First-principles data

compound  space group  theory  result
La6CoSn2S14  No. 143  r²SCAN  Co atomic magnetic moment μ(Co) 2.51 Bohr magnetons
NbPd5Al  P4/mmm  r²SCAN  Nb atomic magnetic moment μ(Nb) 0.24 Bohr magnetons
FeRhS4  No. 14  r²SCAN  Fe atomic magnetic moment μ(Fe) 0.50 Bohr magnetons; Rh atomic magnetic moment μ(Rh) 0.28 Bohr magnetons
MnTa3S8  P63mc  r²SCAN  Mn atomic magnetic moment μ(Mn) 4.04 Bohr magnetons
BaPdNpO6  P-31c  r²SCAN  Np atomic magnetic moment μ(Np) 1.04 Bohr magnetons; O atomic magnetic moment μ(O) -0.05 Bohr magnetons
NiPd6Cu2  Fmmm  r²SCAN  Ni atomic magnetic moment μ(Ni) 1.22 Bohr magnetons
CsPtOsO6  Imma  r²SCAN  Pt atomic magnetic moment μ(Pt) 0.12 Bohr magnetons; Os atomic magnetic moment μ(Os) 0.03 Bohr magnetons
Gd(SeO3)F  No. 2  r²SCAN  Gd atomic magnetic moment μ(Gd) 6.84 Bohr magnetons
Ba12SrAg6  No. 204  r²SCAN  Sr atomic magnetic moment μ(Sr) 0.07 Bohr magnetons
Cs2Zn2PuTe4  No. 12  r2SCAN+rVV10  Pu atomic magnetic moment μ(Pu) 5.35 Bohr magnetons
MnFe2CoP2  Pmc21  r²SCAN  Mn atomic magnetic moment μ(Mn) 3.18 Bohr magnetons; Co atomic magnetic moment μ(Co) 0.16 Bohr magnetons
Co2HfSi  No. 225  r²SCAN  Co atomic magnetic moment μ(Co) 1.18 Bohr magnetons; Hf atomic magnetic moment μ(Hf) -0.11 Bohr magnetons; Si atomic magnetic moment μ(Si) 0.03 Bohr magnetons
InPuSnBr6  No. 163  r2SCAN+rVV10  Pu atomic magnetic moment μ(Pu) 4.81 Bohr magnetons
Sc2TiNi4Ge4  No. 71  r²SCAN  Ti atomic magnetic moment μ(Ti) 0.16 Bohr magnetons; Ni atomic magnetic moment μ(Ni) 0.07 Bohr magnetons
RbTi2Br8  No. 2  r2SCAN+U+rVV10  Ti atomic magnetic moment μ(Ti) 0.48 Bohr magnetons
K2LaUS4  No. 10  r2SCAN+rVV10  La atomic magnetic moment μ(La) 0.04 Bohr magnetons; U atomic magnetic moment μ(U) 2.58 Bohr magnetons
CsTiVF6  No. 74  r2SCAN+U  Ti atomic magnetic moment μ(Ti) 0.75 Bohr magnetons; V atomic magnetic moment μ(V) 2.23 Bohr magnetons
Fe4Rh3Pd  P4/mmm  r²SCAN  Fe atomic magnetic moment μ(Fe) 3.39 Bohr magnetons; Pd atomic magnetic moment μ(Pd) 0.31 Bohr magnetons
RbKEu2Bi2  P4mm  r2SCAN+rVV10  Eu atomic magnetic moment μ(Eu) 6.93 Bohr magnetons
Cr2TiSe6  No. 12  r2SCAN+rVV10  Cr atomic magnetic moment μ(Cr) 2.66 Bohr magnetons; Ti atomic magnetic moment μ(Ti) 0.09 Bohr magnetons
CsCuMnSe3  No. 11  r2SCAN+rVV10  Cu atomic magnetic moment μ(Cu) -0.06 Bohr magnetons; Mn atomic magnetic moment μ(Mn) 3.51 Bohr magnetons
CuMg2(PO4)2  P-1  r²SCAN  Cu atomic magnetic moment μ(Cu) 0.70 Bohr magnetons
Cs2Mg3VF12  No. 12  r2SCAN+U  V atomic magnetic moment μ(V) 0.79 Bohr magnetons
Cu2InRuO6  No. 2  r²SCAN  Ru atomic magnetic moment μ(Ru) 1.27 Bohr magnetons